Simulation summary

monoclinic HfO2 (P21/c), Ta on Hf's site next to Zr on Hf's site, charge +1 / DFT (r2SCAN) / Bader partial charge q on one oxygen atom lying 0.9 Å from the defect center: -1.32 e / O Bader charge averaged over 2 atoms located 2.2 Å from the center of the defect: -1.27 e / Bader partial charge q on one oxygen atom lying 2.4 Å from the defect center: -1.29 e / Bader partial charge q on one oxygen atom lying 2.7 Å from the defect center: -1.35 e / Bader partial charge q on one oxygen atom lying 2.8 Å from the defect center: -1.34 e / Bader partial charge q on one oxygen atom lying 2.9 Å from the defect center: -1.33 e
NbSi$_2$ (niobium disilicide) (P6$_2$22), Ir$_{\mathrm{Nb}}$ / DFT (r2SCAN) (remark: not checked against measurements) / dissolution energy of Ir with elemental bulk Ir and Nb as reference states: 1.31 eV
a-In-Zn-O (cation ratio In:Zn = 2:1), O atom (bonded to 3 In and 1 Zn; 3.32 Å from the defect) at interstitial H (charge +1; as a hydroxyl; nearest metals In at 2.6 Å, In at 2.6 Å, In at 2.6 Å, In at 2.7 Å and Zn at 2.8 Å) / DFT (r2SCAN) (remark: not checked against measurements; a learned potential made the glass; includes a lasting rearrangement of the glass; without the cell's charged background, about 0.2 eV higher per unit of positive charge; with the core hole its sign may differ) / initial-state O 1s core-level binding energy shift relative to the O average in the defect-free film: 0.25 eV / initial-state chemical shift of the O 1s XPS binding energy from the same atom's defect-free value: -0.01 eV
fragmentation of surface-bound Mo(HCl)(NH) into surface-bound Mo(NH) and HCl on the (001) face of beta-Mo$_2$N terminated by molybdenum and nitrogen / optB88-vdW//rev-vdW-DF2 (remark: this method puts whole depositions too far uphill; the program warned about an electronic state) / surface reaction energy ΔE, each adsorbate in its own cell: 0.15 eV
germanium-doped wurtzite ZnO (4.17% of the cation sites) with 4.17% compensating cation vacancies, stress-free, Zn$_{44}$Ge$_2$O$_{48}$ SQS supercell, one configuration / r²SCAN+rVV10 / mean u parameter: 0.3814
initially bare TiN(100) slab with O in place of N at 5.6 per nm², recoil ejection of TiO2 from the surface, Ti at z$_{top}$ − 0.27 Å (z$_{top}$ = highest atom), TiO$_2$ kicked as one unit along the outward normal with its shared ligands, bonded to the surface via 3 Ti-N and 8 O-Ti, A = 0.71 nm², T = 0 K, 17.42 eV recoil, single trajectory / r²SCAN molecular dynamics / force on TiO$_2$ at 79.86 fs (positive back toward the surface): 3.01 eV/Å / force on TiO$_2$ at 99.89 fs (positive back toward the surface): 0.37 eV/Å / force on TiO$_2$ at 122.47 fs (positive back toward the surface): 0.56 eV/Å
initially bare cubic TaN(100), then modified (N replaced by 3 F: 2.6 per nm²), recoil ejection of F from the surface, momentum imparted along the outward normal to the topmost atom, F, held to the surface by 1 F-Ta bond, 0.77 nm² surface cell at 0 K / r²SCAN molecular dynamics (remark: not checked against measurements; the fragment may still share charge with the slab where its flight was stopped; r2SCAN probably overstates the slab's magnetism; from the kinematics of one elastic head-on hit from behind, so not a sputtering threshold) / lowest helium ion kinetic energy that can impart the threshold recoil: 10.9 eV / lowest neon ion kinetic energy that can impart the threshold recoil: 6.29 eV / lowest argon ion kinetic energy that can impart the threshold recoil: 7.19 eV / lowest krypton ion kinetic energy that can impart the threshold recoil: 10.4 eV / lowest xenon ion kinetic energy that can impart the threshold recoil: 14.2 eV / minimum electron kinetic energy needed to reach the recoil threshold: 51.8 keV
rhombohedral perovskite lanthanum aluminium oxide, nearest-neighbor H$_{\mathrm{i}}$–Hf$_{\mathrm{Al}}$ pair, global-minimum configuration found for each charge state / hybrid DFT (HSE06) (remark: rough, as the host's stress is far from linear; not checked against measurements) / V$_{rel}$ (q = 0): 20.4 Å^3 / biaxial strain coefficient of the formation energy, (001) plane, tensile strain positive, charge state q = 0: -395 meV/% / strain derivative of the defect formation energy for uniaxial stress along [100] (tensile strain positive), charge state 0, minimum over defect orientations: -265 meV/% / maximum ∂E$_{form}$/∂ε over orientations, uniaxial tension along [100] with lateral relaxation, charge state 0: 14 meV/%